When TlCu2InCl6 (R-3, No. 148) is calculated with HSE, the unit cell dimension a is 6.738 Å, the length of lattice vector c is 21.77 Å, the mass density is 3.835 g/cm3, the average nearest-neighbor distance is 2.387 Å, the minimum first-shell coordination distance d_min of Cl is 2.259 Å and the distance from Cl to its farthest first-shell neighbor is 2.259 Å.

We ran GGA-PBEsol on Ni2PdIn2 (P3m1, No. 156) and found that its ΔHf is -0.2 eV/atom.

When Ni2AgAl4 (R-3m) is calculated with MACE-MPA-0 (machine-learned potential), the GH is 33.43 GPa, the E_Hill is 88.22 GPa, the c11 is 118.0 GPa, the c12 is 55.13 GPa, the c13 is 56.21 GPa and the c33 is 173.1 GPa.

When D019 WCo3 (P6_3/mmc, No. 194) ((10-10)-plane biaxial strain: +1.6%) is calculated with GGA-PBEsol, the magnetic moment is 0.2 μB/atom.

We ran HSE on LiScHf2O6 (R3, No. 146) and found that its computed band gap Eg is 6.4 eV.

We ran GGA-PBEsol on Ti6GeSb (Pm-3, No. 200) and found that its mean atomic volume is 16 Å^3/atom.

When C22H24S4 (P-1, No. 2) is calculated with r2SCAN+D3(BJ), the hole effective mass (harmonic mean over directions) is 2.223 m0.

We ran r²SCAN on Sr2HfFeO6 (Fm-3m, No. 225) and found that its longitudinal wave velocity of the polycrystalline aggregate is 6.189 km/s, its isotropic aggregate VS is 3.909 km/s and its Debye characteristic temperature from elastic data is 558.3 K.